{"compound": "WMo2ReS8", "system": "freestanding sheet, +2.4% biaxial strain in its plane", "method": "GFN1-xTB (tight binding)", "density of states within about 0.2 eV of the Fermi level [states/eV per atom]": 0.276, "energy relative to the unstrained cell [meV/atom]": 11.35, "mean in-plane stress, positive in tension [N/m]": 2.412}
{"compound": "face-centered cubic Al", "system": "at 4 GPa", "method": "DFT (r2SCAN)", "density of states within about 0.2 eV of the Fermi level [states/eV per atom]": 0.341, "mean Fermi velocity [10⁵ m/s]": 15.32, "melting point [K]": 1386, "experimental value": "Al (cubic, Fm-3m) at ambient pressure: melting point = 660 °C"}